DFT results

RaPbF4 (P4/nmm, No. 129) by r2SCAN + SOC → magnitude of the valence-band spin splitting 0.00 meV, valence-band spin-splitting strength α_v 0.00 eV Å, spin-orbit-induced spin splitting in the conduction band 0.00 meV, spin-splitting coefficient α for conduction electrons 0.00 eV Å
Li4TaO4 (I4/m) by DFT-r2SCAN → shear modulus G 43.3 GPa, Young's modulus E 111 GPa, Poisson's ratio 0.28, mass per unit volume 4.77 g/cc, bulk modulus 82.6 GPa, elastic anisotropy (universal index) 0.88
Hf2Pt9Cu (P4/mmm, No. 123) by DFT-r2SCAN → optical absorption per unit volume of a small spherical particle in water between 400 and 700 nm 10 μm²/μm³, optical absorption per unit volume of a small spherical particle in water between 700 and 1350 nm 4.0 μm²/μm³
CsPt(SO4)2 (P-1, No. 2) by DFT-r2SCAN → ΔE to next VB (same spin) 0.13 eV
Y2CoPtO6 (P21/c, No. 14) by r2SCAN+U shifted to the HSE06 gap → RI at 589 nm (9° from the c axis) 2.34, refractive index at 589 nm nearly parallel to a* 2.35, n (E ∥ b, λ = 589 nm) 2.41
FeCo3Al2 (P4/mmm, No. 123) by DFT-r2SCAN → cell volume per atom 11.4 Å³ per atom
Ga4Al3 (C2/m, No. 12) by DFT-r2SCAN → density of electronic states at ε_F 0.34 per eV per atom
RbLi2P (Pmmn, No. 59) by DFT-r2SCAN → m_e* along b 0.27 m_e, electron effective mass m_e* along the c direction 0.28 m_e, electron effective mass along a 0.50 m_e